crystal; system; theory; remark; ¹⁷O quadrupolar coupling constant C_Q [MHz]; EFG asymmetry parameter η
a-InGaZnO₄ at a low density of 5.53 g/cm³; "O atom (bonded to 1 Ga and 2 Zn; 3.46 Å from the defect) at an O vacancy (charge 0; the missing O was bonded to 1 In, 1 Ga and 2 Zn; nearest metals Ga at 1.6 Å, Zn at 1.8 Å, In at 2.2 Å, Zn at 2.6 Å and Ga at 3.5 Å)"; r²SCAN; "such values missed their lab check; a learned potential made the glass"; 4.63; 0.29